Calculated properties

LDA gives Ca₂CrO₃Br [P4/nmm, #129] (remark: not the ground state; doubtful: it includes the strain energy of another functional's geometry) a formation energy of -2.72 eV/atom.

PBEsol predicts that La3RuGa [Fmmm] has a formation energy of -0.37 eV/atom.